First-principles data

We ran HSE06 on r2SCAN geometries on an O atom (bonded to 3 Ga; 1.81 Å from the defect) at interstitial H (charge -1; as a hydroxyl; nearest metals Ga at 2.4 Å, Ga at 2.5 Å, Ga at 2.5 Å, Ga at 2.7 Å and Ga at 2.8 Å) in indium gallium oxide (amorphous, 1 In per 5 Ga) (remark: such values missed their lab check; a learned potential made the glass; metals trap two of the electrons, and in HSE06 such forms are almost never as stable as charge +1) and found that its C_Q(¹⁷O) is -2.79 MHz.

We ran r2SCAN with semicore states on an O atom (bonded to 3 Ga at 1.85 to 2.28 Å) in amorphous In-Ga oxide (In:Ga = 1:2) (defect-free, quenched sample 6) (remark: such values missed their lab check; a learned potential made the glass; the sign means little, as η is near 1) and found that its C_Q(¹⁷O) is -4.86 MHz.

When an O atom (bonded to 1 In, 1 Ga and 2 Zn at 1.92 to 2.19 Å) in amorphous mixed oxide of indium, gallium and zinc in the atomic proportions 1:2:1 (defect-free, melt-quenched sample 5) is calculated with r2SCAN with semicore states (remark: such values missed their lab check; a learned potential made the glass), the C_Q(¹⁷O) is 1.36 MHz.

When an O atom (bonded to 4 In; 3.70 Å from the defect) at an O vacancy holding two H (charge +2; as one H on metal and a hydroxyl; the missing O was bonded to 2 In and 1 Ga; nearest metals Ga at 1.9 Å, In at 2.2 Å, In at 2.2 Å, In at 3.4 Å and In at 3.7 Å) in indium gallium oxide (amorphous, 2 In per 1 Ga) is calculated with r²SCAN (remark: such values missed their lab check; a learned potential made the glass), the C_Q(¹⁷O) is 2.69 MHz and the asymmetry ηQ of the quadrupole coupling tensor is 0.68.

We ran r2SCAN with semicore states on an O atom (bonded to 3 Ga and 1 Zn at 1.88 to 2.49 Å) in amorphous mixed oxide of indium, gallium and zinc in the atomic proportions 1:4:1 (defect-free, melt-quenched sample 3) (remark: such values missed their lab check; a learned potential made the glass) and found that its C_Q(¹⁷O) is 5.64 MHz.

We ran r²SCAN on an O atom (bonded to 3 Zn; to 1 In and 3 Zn without the defect; 2.07 Å from the defect) at an O vacancy (charge +2; the missing O was bonded to 4 Zn; nearest metals Zn at 2.2 Å, Zn at 2.5 Å, Zn at 2.6 Å, Ga at 3.3 Å and Ga at 3.6 Å) in amorphous mixed oxide of indium, gallium and zinc in the atomic proportions 1:1:2 (remark: such values missed their lab check; a learned potential made the glass; the sign means little, as η is near 1) and found that its C_Q(¹⁷O) is -4.22 MHz and its asymmetry ηQ of the quadrupole coupling tensor is 0.96.

When an O atom (bonded to 2 In and 2 Zn; 2.75 Å from the defect) at an O vacancy (charge 0; the missing O was bonded to 3 In and 2 Zn; nearest metals Zn at 1.6 Å, In at 1.9 Å, In at 2.4 Å, Zn at 2.4 Å and In at 2.7 Å) in indium zinc oxide (amorphous, 1 In per 2 Zn) is calculated with r²SCAN (remark: such values missed their lab check; a learned potential made the glass; includes a lasting rearrangement of the glass), the C_Q(¹⁷O) is 1.63 MHz and the asymmetry ηQ of the quadrupole coupling tensor is 0.81.

When an O atom (bonded to 1 In, 1 Ga and 2 Zn at 1.91 to 2.24 Å) in amorphous mixed oxide of indium, gallium and zinc in the atomic proportions 2:1:2 (defect-free, melt-quenched sample 7) is calculated with LAK on r2SCAN geometries (remark: such values missed their lab check; a learned potential made the glass), the C_Q(¹⁷O) is 2.14 MHz.

We ran HSE06 on r2SCAN geometries on an O atom (bonded to 1 In and 2 Ga; 1.75 Å from the defect) at interstitial H (charge -1; as a hydroxyl; nearest metals Ga at 2.3 Å, Ga at 2.3 Å, Ga at 2.7 Å, In at 2.8 Å and In at 2.9 Å) in amorphous In-Ga-Zn oxide (In:Ga:Zn = 2:3:1) (remark: such values missed their lab check; a learned potential made the glass; metals trap two of the electrons, and in HSE06 such forms are almost never as stable as charge +1) and found that its C_Q(¹⁷O) is -4.77 MHz.

We ran r²SCAN on an O atom (bonded to 1 Ga and 3 Zn; 2.96 Å from the defect) at interstitial H (charge +1; as a hydroxyl; nearest metals Ga at 2.5 Å, Zn at 2.6 Å, In at 3.0 Å, Zn at 3.0 Å and Zn at 3.1 Å) in amorphous In-Ga-Zn oxide (In:Ga:Zn = 1:3:6) (remark: such values missed their lab check; a learned potential made the glass) and found that its C_Q(¹⁷O) is 1.21 MHz and its asymmetry ηQ of the quadrupole coupling tensor is 0.89.

We ran LAK on r2SCAN geometries on an O atom (bonded to 4 In; 3.99 Å from the defect) at interstitial H (charge -1; as a hydroxyl; nearest metals In at 2.6 Å, In at 2.7 Å, In at 2.9 Å, In at 3.2 Å and In at 3.2 Å) in amorphous In2O3 (remark: such values missed their lab check; a learned potential made the glass; metals trap two of the electrons, and in HSE06 such forms are almost never as stable as charge +1; includes a lasting rearrangement of the glass) and found that its C_Q(¹⁷O) is 3.04 MHz.

We ran LAK on r2SCAN geometries on an O atom (bonded to 2 Ga and 2 Zn at 1.84 to 2.30 Å) in amorphous Ga-Zn oxide (Ga:Zn = 1:2) (defect-free, quenched sample 6) (remark: such values missed their lab check; a learned potential made the glass) and found that its C_Q(¹⁷O) is 2.75 MHz.

We ran r²SCAN on an O atom (bonded to 2 In, 1 Ga and 1 Zn; to 1 In, 1 Ga and 1 Zn without the defect; 3.33 Å from the defect) at interstitial H (charge -1; as a hydroxyl; nearest metals Ga at 2.4 Å, Zn at 2.4 Å, In at 2.5 Å, In at 2.8 Å and Ga at 3.3 Å) in amorphous InGaZnO4 cooled from the melt at 3 K/ps (remark: such values missed their lab check; a learned potential made the glass; it may ionize in a larger cell; metals trap two of the electrons, and in HSE06 such forms are almost never as stable as charge +1; includes a lasting rearrangement of the glass) and found that its C_Q(¹⁷O) is -2.42 MHz and its asymmetry ηQ of the quadrupole coupling tensor is 0.34.

We ran HSE06 on r2SCAN geometries on an O atom (bonded to 2 In and 1 Ga; 3.18 Å from the defect) at an O vacancy holding one H (charge -1; as H on metal; the missing O was bonded to 2 In and 2 Zn; nearest metals Zn at 1.8 Å, Zn at 1.9 Å, In at 2.1 Å, In at 2.6 Å and Zn at 3.7 Å) in amorphous mixed oxide of indium, gallium and zinc in the atomic proportions 3:1:1 (remark: such values missed their lab check; a learned potential made the glass; it may ionize in a larger cell; metals trap two of the electrons, and in HSE06 such forms are almost never as stable as charge +1) and found that its C_Q(¹⁷O) is 5.14 MHz.

When an O atom (bonded to 2 In and 1 Zn at 1.96 to 2.15 Å) in amorphous mixed oxide of indium, gallium and zinc in the atomic proportions 2:1:3 (defect-free, melt-quenched sample 7) is calculated with r2SCAN with semicore states (remark: such values missed their lab check; a learned potential made the glass), the C_Q(¹⁷O) is 3.60 MHz.

We ran r²SCAN on an O atom (bonded to 2 Ga and 1 Zn; 1.56 Å from the defect) at an O vacancy (charge +2; the missing O was bonded to 1 Ga and 3 Zn; nearest metals Zn at 2.0 Å, Zn at 2.4 Å, Zn at 2.6 Å, Ga at 2.6 Å and Zn at 3.0 Å) in gallium zinc oxide (amorphous, 1 Ga per 5 Zn) (remark: such values missed their lab check; a learned potential made the glass) and found that its C_Q(¹⁷O) is 4.79 MHz and its asymmetry ηQ of the quadrupole coupling tensor is 0.22.

When an O atom (bonded to 4 In; 3.93 Å from the defect) at an O vacancy holding two H (charge 0; as two H on metals; the missing O was bonded to 3 In and 1 Zn; nearest metals In at 2.2 Å, Zn at 2.2 Å, In at 2.3 Å, In at 2.5 Å and Ga at 3.2 Å) in amorphous mixed oxide of indium, gallium and zinc in the atomic proportions 4:1:1 is calculated with r²SCAN (remark: such values missed their lab check; a learned potential made the glass), the C_Q(¹⁷O) is 2.22 MHz and the asymmetry ηQ of the quadrupole coupling tensor is 0.58.

When an O atom (bonded to 2 In and 2 Zn; 3.63 Å from the defect) at an O vacancy holding one H (charge -1; as H on metal; the missing O was bonded to 1 In, 1 Ga and 1 Zn; nearest metals Zn at 1.5 Å, In at 2.1 Å, Ga at 2.5 Å, Zn at 3.3 Å and Zn at 3.4 Å) in amorphous mixed oxide of indium, gallium and zinc in the atomic proportions 5:1:3 is calculated with LAK on r2SCAN geometries (remark: such values missed their lab check; a learned potential made the glass; it may ionize in a larger cell; metals trap two of the electrons, and in HSE06 such forms are almost never as stable as charge +1), the C_Q(¹⁷O) is 3.66 MHz.

We ran LAK on r2SCAN geometries on an O atom (bonded to 2 In and 2 Zn; 3.40 Å from the defect) at an O vacancy holding one H (charge -1; as H on metal; the missing O was bonded to 1 In and 3 Zn; nearest metals Zn at 2.2 Å, Zn at 2.2 Å, Zn at 2.2 Å, In at 2.3 Å and Zn at 2.7 Å) in indium zinc oxide (amorphous, 1 In per 1 Zn) (remark: such values missed their lab check; a learned potential made the glass; it may ionize in a larger cell; metals trap two of the electrons, and in HSE06 such forms are almost never as stable as charge +1) and found that its C_Q(¹⁷O) is 2.65 MHz.

We ran LAK on r2SCAN geometries on an O atom (bonded to 3 Ga; 3.43 Å from the defect) at interstitial H (charge -1; as a hydroxyl; nearest metals Ga at 2.4 Å, Zn at 2.5 Å, Zn at 2.5 Å, Ga at 2.6 Å and Ga at 2.7 Å) in gallium zinc oxide (amorphous, 5 Ga per 1 Zn) (remark: such values missed their lab check; a learned potential made the glass; metals trap two of the electrons; includes a lasting rearrangement of the glass) and found that its C_Q(¹⁷O) is 4.54 MHz.

When an O atom (bonded to 3 In and 1 Zn at 2.00 to 2.21 Å) in amorphous mixed oxide of indium, gallium and zinc in the atomic proportions 10:1:1 (defect-free, melt-quenched sample 5) is calculated with r2SCAN with semicore states (remark: such values missed their lab check; a learned potential made the glass), the C_Q(¹⁷O) is -1.81 MHz.

We ran r²SCAN on an O atom (bonded to 3 In; 2.93 Å from the defect) at an O vacancy with one H 2.6 Å away (charge -1; as H on metal; the missing O was bonded to 3 In; the metals nearest to the vacant site are In at 1.7 Å, In at 1.8 Å, In at 2.3 Å, In at 3.1 Å and Ga at 3.4 Å) in amorphous mixed oxide of indium, gallium and zinc in the atomic proportions 2:1:1 (remark: such values missed their lab check; a learned potential made the glass; it may ionize in a larger cell; metals trap two of the electrons, and in HSE06 such forms are almost never as stable as charge +1) and found that its C_Q(¹⁷O) is 4.14 MHz and its asymmetry ηQ of the quadrupole coupling tensor is 0.33.

When an O atom (bonded to 2 In and 1 Zn; 3.82 Å from the defect) at an O vacancy holding one H (charge -1; as H on metal; the missing O was bonded to 4 In; nearest metals In at 2.0 Å, In at 2.2 Å, In at 2.3 Å, In at 2.4 Å and Zn at 3.3 Å) in amorphous In-Zn oxide (In:Zn = 5:1) is calculated with LAK on r2SCAN geometries (remark: such values missed their lab check; a learned potential made the glass; it may ionize in a larger cell; metals trap two of the electrons, and in HSE06 such forms are almost never as stable as charge +1), the C_Q(¹⁷O) is 4.19 MHz.

When an O atom (bonded to 1 In and 3 Zn; 2.76 Å from the defect) at two interstitial H from a split H2 (charge 0; as one H on metal and a hydroxyl; the metals nearest to either H are Zn at 1.6 Å, Zn at 1.7 Å, Zn at 2.5 Å, Zn at 2.5 Å and In at 2.7 Å) in amorphous In-Zn oxide (In:Zn = 1:3) is calculated with r²SCAN (remark: such values missed their lab check; a learned potential made the glass; includes a lasting rearrangement of the glass), the C_Q(¹⁷O) is 3.51 MHz and the asymmetry ηQ of the quadrupole coupling tensor is 0.38.

We ran HSE06 on r2SCAN geometries on an O atom (bonded to 2 Ga and 1 Zn; 3.91 Å from the defect) at interstitial H (charge -1; as a hydroxyl; nearest metals Ga at 2.4 Å, Zn at 2.5 Å, Zn at 2.6 Å, Zn at 2.6 Å and Ga at 2.7 Å) in gallium zinc oxide (amorphous, 2 Ga per 1 Zn) (remark: such values missed their lab check; a learned potential made the glass; metals trap two of the electrons; includes a lasting rearrangement of the glass) and found that its C_Q(¹⁷O) is 5.64 MHz.

We ran HSE06 on r2SCAN geometries on an O atom (bonded to 2 In and 1 Ga; 3.11 Å from the defect) at interstitial H (charge -1; as a hydroxyl; nearest metals In at 2.6 Å, Ga at 2.7 Å, In at 2.8 Å, Ga at 2.8 Å and In at 2.8 Å) in amorphous mixed oxide of indium, gallium and zinc in the atomic proportions 2:2:1 (remark: such values missed their lab check; a learned potential made the glass; metals trap two of the electrons, and in HSE06 such forms are almost never as stable as charge +1; includes a lasting rearrangement of the glass) and found that its C_Q(¹⁷O) is 4.82 MHz.

When an O atom (bonded to 3 Ga at 1.89 to 1.92 Å) in amorphous In-Ga oxide (In:Ga = 1:1) (defect-free, quenched sample 7) is calculated with r2SCAN with semicore states (remark: such values missed their lab check; a learned potential made the glass), the C_Q(¹⁷O) is 6.31 MHz.

We ran HSE06 on r2SCAN geometries on an O atom (bonded to 3 Ga; 2.88 Å from the defect) at interstitial H (charge +1; as a hydroxyl; nearest metals Ga at 2.3 Å, Ga at 2.6 Å, Ga at 2.7 Å, Ga at 2.7 Å and Ga at 2.9 Å) in amorphous Ga2O3 (remark: such values missed their lab check; a learned potential made the glass) and found that its C_Q(¹⁷O) is 6.18 MHz.

When an O atom (bonded to 1 In, 1 Ga and 2 Zn at 1.91 to 2.14 Å) in amorphous mixed oxide of indium, gallium and zinc in the atomic proportions 3:2:1 (defect-free, melt-quenched sample 3) is calculated with r2SCAN with semicore states (remark: such values missed their lab check; a learned potential made the glass), the C_Q(¹⁷O) is -1.68 MHz.

When an O atom (bonded to 4 In; 3.87 Å from the defect) at an O vacancy holding one H (charge +1; as H on metal; the missing O was bonded to 3 In; nearest metals In at 2.0 Å, In at 2.3 Å, In at 2.4 Å, In at 3.1 Å and In at 3.2 Å) in indium zinc oxide (amorphous, 2 In per 1 Zn) is calculated with HSE06 on r2SCAN geometries (remark: such values missed their lab check; a learned potential made the glass; the structure isn't a minimum in HSE06), the C_Q(¹⁷O) is 2.78 MHz.